DFT results

trigonal Zr7Mg2 in P-31m
functional: r2SCAN
partial DOS of Zr 4d states at E_F per eV and Zr atom: 0.88

tetragonal CuPt2Hf in I4/mmm
functional: r2SCAN
partial DOS of Hf 5d states at E_F per eV and Hf atom: 0.61
partial DOS of Pt 5d states at E_F per eV and Pt atom: 0.14
partial DOS of Cu 3d states at E_F per eV and Cu atom: 0.097

tetragonal Ru2TaMg in P4/mmm
functional: r2SCAN
partial DOS of Ta 5d states at E_F per eV and Ta atom: 0.39
partial DOS of Ru 4d states at E_F per eV and Ru atom: 0.52

orthorhombic Zn8AuIr2 in Cmmm
functional: r2SCAN
partial DOS of Ir 5d states at E_F per eV and Ir atom: 0.58
partial DOS of Au 5d states at E_F per eV and Au atom: 0.042
partial DOS of Zn 3d states at E_F per eV and Zn atom: 0.009

orthorhombic Al3Au5Y2 in Cmc2_1
functional: r2SCAN
partial DOS of Y 4d states at E_F per eV and Y atom: 0.70
partial DOS of Au 5d states at E_F per eV and Au atom: 0.092
partial DOS of Al 3p states at E_F per eV and Al atom: 0.45

monoclinic RhCrCa2O6 in P2_1/c
functional: r²SCAN+U
partial DOS of Ca 3d states at E_F per eV and Ca atom: 0.039
partial DOS of Cr 3d states at E_F per eV and Cr atom: 0.56
partial DOS of Rh 4d states at E_F per eV and Rh atom: 1.37
partial DOS of O 2p states at E_F per eV and O atom: 0.28

orthorhombic Tl2KSb in Cmcm
functional: r²SCAN+rVV10
partial DOS of Tl 6s states at E_F per eV and Tl atom: 0.048
partial DOS of Tl 6p states at E_F per eV and Tl atom: 0.21
partial DOS of Sb 5s states at E_F per eV and Sb atom: 0.048
partial DOS of Sb 5p states at E_F per eV and Sb atom: 0.15

orthorhombic AlLa3Ge3 in Imm2
functional: r2SCAN
partial DOS of La 5d states at E_F per eV and La atom: 0.62
partial DOS of La 4f states at E_F per eV and La atom: 0.086
partial DOS of Al 3p states at E_F per eV and Al atom: 0.17
partial DOS of Ge 4s states at E_F per eV and Ge atom: 0.035
partial DOS of Ge 4p states at E_F per eV and Ge atom: 0.20

CrMn2Pd9 in P4/mmm
functional: r2SCAN
partial DOS of Cr 3d states at E_F per eV and Cr atom: 1.32
partial DOS of Mn 3d states at E_F per eV and Mn atom: 0.15
partial DOS of Pd 4d states at E_F per eV and Pd atom: 0.94

rhombohedral MnCr7 in R-3m
functional: r2SCAN
partial DOS of Cr 3d states at E_F per eV and Cr atom: 0.25
partial DOS of Mn 3d states at E_F per eV and Mn atom: 0.39

Au3Sn2Sb2 in C2/m
functional: r²SCAN+rVV10
partial DOS of Au 5d states at E_F per eV and Au atom: 0.097
partial DOS of Sn 5s states at E_F per eV and Sn atom: 0.082
partial DOS of Sn 5p states at E_F per eV and Sn atom: 0.44
partial DOS of Sb 5s states at E_F per eV and Sb atom: 0.070
partial DOS of Sb 5p states at E_F per eV and Sb atom: 0.46

hexagonal AuRhZr in P6_3/mmc
functional: r2SCAN
partial DOS of Zr 4d states at E_F per eV and Zr atom: 0.80
partial DOS of Rh 4d states at E_F per eV and Rh atom: 0.29
partial DOS of Au 5d states at E_F per eV and Au atom: 0.16

monoclinic Ga2Ag2Ba3 in C2/m
functional: r2SCAN
partial DOS of Ba 5d states at E_F per eV and Ba atom: 0.93
partial DOS of Ag 4d states at E_F per eV and Ag atom: 0.029
partial DOS of Ga 4s states at E_F per eV and Ga atom: 0.039
partial DOS of Ga 4p states at E_F per eV and Ga atom: 0.84

monoclinic NiMg3Si3 in C2/m
functional: r2SCAN
partial DOS of Ni 3d states at E_F per eV and Ni atom: 0.41
partial DOS of Si 3p states at E_F per eV and Si atom: 0.37

Fr8I3Br4 in C2/m
functional: r²SCAN+rVV10
partial DOS of I 5p states at E_F per eV and I atom: 0.011
partial DOS of Br 4p states at E_F per eV and Br atom: 0.010

tetragonal RuNiSrAs2 in I-4m2
functional: r2SCAN
partial DOS of Sr 4d states at E_F per eV and Sr atom: 0.46
partial DOS of Ni 3d states at E_F per eV and Ni atom: 0.65
partial DOS of Ru 4d states at E_F per eV and Ru atom: 1.04
partial DOS of As 4s states at E_F per eV and As atom: 0.025
partial DOS of As 4p states at E_F per eV and As atom: 0.38

hexagonal Cu2Pt3Y in P6/mmm
functional: r2SCAN
partial DOS of Y 4d states at E_F per eV and Y atom: 0.51
partial DOS of Pt 5d states at E_F per eV and Pt atom: 0.39
partial DOS of Cu 3d states at E_F per eV and Cu atom: 0.13

monoclinic Al3Mn4Nb2C3 in C2/c
functional: r2SCAN
partial DOS of Nb 4d states at E_F per eV and Nb atom: 0.59
partial DOS of Mn 3d states at E_F per eV and Mn atom: 0.69
partial DOS of Al 3p states at E_F per eV and Al atom: 0.11
partial DOS of C 2p states at E_F per eV and C atom: 0.11

tetragonal Mo2B
functional: r2SCAN
partial DOS of Mo 4d states at E_F per eV and Mo atom: 0.87
partial DOS of B 2p states at E_F per eV and B atom: 0.10

LaPtGaSi in Cmcm
functional: r2SCAN
partial DOS of La 5d states at E_F per eV and La atom: 0.59
partial DOS of La 4f states at E_F per eV and La atom: 0.080
partial DOS of Pt 5d states at E_F per eV and Pt atom: 0.17
partial DOS of Ga 4s states at E_F per eV and Ga atom: 0.029
partial DOS of Ga 4p states at E_F per eV and Ga atom: 0.40
partial DOS of Si 3p states at E_F per eV and Si atom: 0.24

monoclinic RhBa6F in C2/m
functional: r²SCAN+rVV10
partial DOS of Ba 5d states at E_F per eV and Ba atom: 0.70
partial DOS of Rh 4d states at E_F per eV and Rh atom: 0.058
partial DOS of F 2p states at E_F per eV and F atom: 0.026

trigonal MnAg2K3Cl9 in P-3m1
functional: r²SCAN+U+rVV10
partial DOS of Ag 4d states at E_F per eV and Ag atom: 0.77
partial DOS of Mn 3d states at E_F per eV and Mn atom: 0.16
partial DOS of Cl 3p states at E_F per eV and Cl atom: 0.29

tetragonal AuYLa2 in P4mm
functional: r2SCAN
partial DOS of La 5d states at E_F per eV and La atom: 0.93
partial DOS of La 4f states at E_F per eV and La atom: 0.10
partial DOS of Y 4d states at E_F per eV and Y atom: 0.72
partial DOS of Au 5d states at E_F per eV and Au atom: 0.078

orthorhombic IrYH5 in Immm
functional: r2SCAN
partial DOS of Y 4d states at E_F per eV and Y atom: 0.14
partial DOS of Ir 5d states at E_F per eV and Ir atom: 0.16
partial DOS of H 1s states at E_F per eV and H atom: 0.013

La4Ir2Sn3Ge2 in C2/m
functional: r2SCAN
partial DOS of La 5d states at E_F per eV and La atom: 0.64
partial DOS of La 4f states at E_F per eV and La atom: 0.081
partial DOS of Ir 5d states at E_F per eV and Ir atom: 0.69
partial DOS of Sn 5s states at E_F per eV and Sn atom: 0.030
partial DOS of Sn 5p states at E_F per eV and Sn atom: 0.41
partial DOS of Ge 4s states at E_F per eV and Ge atom: 0.060

monoclinic GaPtLa4 in P2_1/m
functional: r2SCAN
partial DOS of La 5d states at E_F per eV and La atom: 0.95
partial DOS of La 4f states at E_F per eV and La atom: 0.10
partial DOS of Pt 5d states at E_F per eV and Pt atom: 0.17
partial DOS of Ga 4s states at E_F per eV and Ga atom: 0.035
partial DOS of Ga 4p states at E_F per eV and Ga atom: 0.65

tetragonal Rh4Ni2Sc2P in I4/mmm
functional: r2SCAN
partial DOS of Sc 3d states at E_F per eV and Sc atom: 0.12
partial DOS of Ni 3d states at E_F per eV and Ni atom: 1.02
partial DOS of Rh 4d states at E_F per eV and Rh atom: 0.72
partial DOS of P 3p states at E_F per eV and P atom: 0.11

HfCo4Ni in F-43m
functional: r2SCAN
partial DOS of Hf 5d states at E_F per eV and Hf atom: 0.59
partial DOS of Co 3d states at E_F per eV and Co atom: 1.12
partial DOS of Ni 3d states at E_F per eV and Ni atom: 1.23

monoclinic ZnMn8Nb3 in Cm
functional: r2SCAN
partial DOS of Nb 4d states at E_F per eV and Nb atom: 0.81
partial DOS of Mn 3d states at E_F per eV and Mn atom: 0.61
partial DOS of Zn 3d states at E_F per eV and Zn atom: 0.016

orthorhombic BiSn2Ag7Mg2 in Cmmm
functional: r2SCAN
partial DOS of Ag 4d states at E_F per eV and Ag atom: 0.047
partial DOS of Sn 5s states at E_F per eV and Sn atom: 0.050
partial DOS of Sn 5p states at E_F per eV and Sn atom: 0.81
partial DOS of Bi 6s states at E_F per eV and Bi atom: 0.042
partial DOS of Bi 6p states at E_F per eV and Bi atom: 0.55

monoclinic SnIrNi4 in C2/m
functional: r2SCAN
partial DOS of Ni 3d states at E_F per eV and Ni atom: 0.73
partial DOS of Ir 5d states at E_F per eV and Ir atom: 1.07
partial DOS of Sn 5s states at E_F per eV and Sn atom: 0.054
partial DOS of Sn 5p states at E_F per eV and Sn atom: 0.18

rhombohedral Pd3Te4 in R-3m
functional: r²SCAN+rVV10
partial DOS of Pd 4d states at E_F per eV and Pd atom: 0.22
partial DOS of Te 5s states at E_F per eV and Te atom: 0.024
partial DOS of Te 5p states at E_F per eV and Te atom: 0.43